Calculated properties

formula  symmetry  system  observed  functional  remark  result
sodium tantalate  R-3, No. 148  -  NaTaO3 (perovskite, Pnma): band gap 4.0 eV (powder, solid-state synthesis at 850 °C)  HLE17  -  calculated Eg (direct) 4.771 eV
strontium tin nitride SrSnN2  I-42d, No. 122  -  -  r²SCAN  -  lowest ω_opt(Γ) (< 0 if imaginary) 112.2 cm⁻¹
titanium nickel silicide TiNiSi4  R-3m, No. 166  -  -  MS0  -  density of states within about 0.2 eV of the Fermi energy 0.324 states/eV per atom
indium gallium aluminum nitride In3Ga3Al2N8  R3m, No. 160  -  -  HSE06  -  calculated Eg 1.44 eV
Cs2KRbCa4Sb4  I4mm, No. 107  -1% uniaxial strain along [100]  -  r²SCAN  without LO-TO splitting  maximum zone-center phonon frequency (no LO-TO splitting) 227 cm⁻¹
Sc3AgAl2  P4/mmm  -  -  LDA  -  enthalpy of formation -0.44 eV atom⁻¹
HfSnGe2O8  I-4, No. 82  -  -  PBEsol  -  volume per atom 10.3 Å³/atom
beryllium zinc selenide BeZnSe2  I-42d, No. 122  -  -  LDA  -  volume per atom 18.8 Å³/atom
magnesium cadmium zinc telluride MgCdZn3Te5  Imm2, No. 44  -  -  r²SCAN  -  volume per atom 30.9 Å³/atom
barium palladium copper silicide BaPdCuSi  R3m, No. 160  -  -  WC  -  density of states within about 0.2 eV of the Fermi energy 0.442 states/eV per atom; average band velocity magnitude at EF 6.015 10⁵ m/s
Cd2Sn2As2BiSb  C2, No. 5  at 0.5 GPa  -  r²SCAN  without LO-TO splitting  maximum zone-center phonon frequency (no LO-TO splitting) 205 cm⁻¹
Sr2MgCrO6  I4/m  -  -  HSE06  doubtful  calculated Eg (direct) 1.540 eV